Calculated properties

amorphous oxide of In and Zn in the atomic ratio 1:1, O atom (bonded to 1 In and 3 Zn; 2.79 Å from the defect) at an O vacancy holding one H (charge +1; as H on metal; the missing O was bonded to 1 In and 2 Zn; nearest metals Zn at 1.8 Å, Zn at 1.9 Å, In at 2.4 Å, In at 3.4 Å and Zn at 3.5 Å) | DFT-r2SCAN (remark: such values missed their lab check; a learned potential made the glass) | ¹⁷O quadrupole coupling constant (C_Q) 2.05 MHz | EFG tensor asymmetry 0.40
amorphous In-Ga oxide (In:Ga = 1:2), O atom (bonded to 2 In and 2 Ga at 1.91 to 2.27 Å), defect-free, quenched sample 7 | LAK on r2SCAN geometries (remark: such values missed their lab check; a learned potential made the glass) | ¹⁷O quadrupole coupling constant (C_Q) -3.23 MHz
amorphous mixed oxide of indium, gallium and zinc in the atomic proportions 2:3:1, O atom (bonded to 1 In, 1 Ga and 1 Zn; 2.08 Å from the defect) at interstitial H (charge +1; as a hydroxyl; nearest metals Ga at 2.3 Å, Zn at 2.5 Å, In at 2.6 Å, Ga at 3.0 Å and In at 3.2 Å) | DFT-r2SCAN (remark: such values missed their lab check; a learned potential made the glass) | ¹⁷O quadrupole coupling constant (C_Q) -4.32 MHz | EFG tensor asymmetry 0.73
amorphous Ga-Zn oxide (Ga:Zn = 2:1), O atom (bonded to 1 Ga and 2 Zn at 1.86 to 2.06 Å), defect-free, quenched sample 7 | r2SCAN with semicore states (remark: such values missed their lab check; a learned potential made the glass) | ¹⁷O quadrupole coupling constant (C_Q) 3.76 MHz
amorphous mixed oxide of indium, gallium and zinc in the atomic proportions 2:1:3, O atom (bonded to 1 In, 1 Ga and 2 Zn; 2.72 Å from the defect) at an O vacancy (charge 0; the missing O was bonded to 2 In, 1 Ga and 1 Zn; nearest metals In at 2.3 Å, In at 2.4 Å, Zn at 2.5 Å, Ga at 3.0 Å and Zn at 3.2 Å) | LAK on r2SCAN geometries (remark: such values missed their lab check; a learned potential made the glass; the sign means little, as η is near 1) | ¹⁷O quadrupole coupling constant (C_Q) -2.40 MHz
low-density amorphous InGaZnO$_4$ (4.75 g/cm³), O atom (bonded to 1 Ga and 2 Zn; 3.09 Å from the defect) at two interstitial H from a split H2 (charge 0; as one H on metal and a hydroxyl; the metals nearest to either H are Zn at 1.6 Å, Ga at 2.5 Å, Zn at 2.5 Å, Ga at 3.2 Å and In at 3.7 Å) | DFT-r2SCAN (remark: such values missed their lab check; a learned potential made the glass) | ¹⁷O quadrupole coupling constant (C_Q) 4.70 MHz | EFG tensor asymmetry 0.77
amorphous In-Ga-Zn oxide (In:Ga:Zn = 4:1:1), O atom (bonded to 4 In; 2.58 Å from the defect) at an O vacancy holding one H (charge +1; as H on metal; the missing O was bonded to 4 In; nearest metals In at 2.1 Å, In at 2.2 Å, In at 2.3 Å, In at 2.8 Å and In at 3.8 Å) | HSE06 on r2SCAN geometries (remark: such values missed their lab check; a learned potential made the glass) | ¹⁷O quadrupole coupling constant (C_Q) 1.01 MHz
amorphous oxide of In and Zn in the atomic ratio 5:1, O atom (bonded to 3 In and 1 Zn; 3.63 Å from the defect) at an O vacancy (charge +2; the missing O was bonded to 3 In and 1 Zn; nearest metals In at 2.2 Å, In at 2.3 Å, Zn at 2.7 Å, In at 2.7 Å and In at 3.4 Å) | LAK on r2SCAN geometries (remark: such values missed their lab check; a learned potential made the glass; the sign means little, as η is near 1) | ¹⁷O quadrupole coupling constant (C_Q) 0.89 MHz
amorphous In-Ga oxide (In:Ga = 2:1), O atom (bonded to 3 In and 1 Ga; 2.57 Å from the defect) at an O vacancy holding one H (charge +1; as H on metal; the missing O was bonded to 2 In and 2 Ga; nearest metals Ga at 2.0 Å, In at 2.0 Å, In at 2.2 Å, Ga at 2.5 Å and Ga at 3.7 Å) | HSE06 on r2SCAN geometries (remark: such values missed their lab check; a learned potential made the glass) | ¹⁷O quadrupole coupling constant (C_Q) -1.97 MHz
amorphous In-Ga oxide (In:Ga = 3:1), O atom (bonded to 3 In and 1 Ga; 3.50 Å from the defect) at an O vacancy (charge +2; the missing O was bonded to 2 In and 1 Ga; nearest metals Ga at 2.3 Å, In at 2.5 Å, In at 2.5 Å, Ga at 2.6 Å and In at 2.9 Å) | LAK on r2SCAN geometries (remark: such values missed their lab check; a learned potential made the glass) | ¹⁷O quadrupole coupling constant (C_Q) 4.74 MHz
amorphous oxide of Ga and Zn in the atomic ratio 5:1, O atom (bonded to 3 Ga and 1 Zn at 1.85 to 2.45 Å), defect-free quenched configuration #3 | r2SCAN with semicore states (remark: such values missed their lab check; a learned potential made the glass) | ¹⁷O quadrupole coupling constant (C_Q) 3.96 MHz
amorphous Ga-Zn oxide (Ga:Zn = 1:1), O atom (bonded to 2 Ga and 1 Zn at 1.81 to 1.97 Å), defect-free, quenched sample 8 | r2SCAN with semicore states (remark: such values missed their lab check; a learned potential made the glass) | ¹⁷O quadrupole coupling constant (C_Q) 4.90 MHz